Simulation summary

## amorphous GaZnO_x (Ga/Zn = 5/1), Ga atom (neighbours O at 1.87, 1.88 and 1.91 Å; nearest metal Zn at 2.96 Å; 1.92 Å from the defect) with the most spin in its sphere at an O vacancy holding one H (charge 0; as H on metal; the missing O was bonded to 2 Ga and 2 Zn; nearest metals Zn at 1.8 Å, Ga at 1.9 Å, Ga at 2.0 Å, Zn at 2.2 Å and Ga at 3.3 Å)
r²SCAN results
remark: not checked against measurements; a learned potential made the glass; it may ionize in a larger cell; this method's Ga and In couplings were 30 to 70% too small in two measured radicals; the isotropic part lacks core polarization; this form is never the stable one in HSE06
isotropic ⁶⁹Ga hyperfine coupling: 3907 MHz
principal ⁶⁹Ga hyperfine value (smallest in size): 3836 MHz
principal ⁶⁹Ga hyperfine value (middle in size): 3837 MHz
principal ⁶⁹Ga hyperfine value (largest in size): 4047 MHz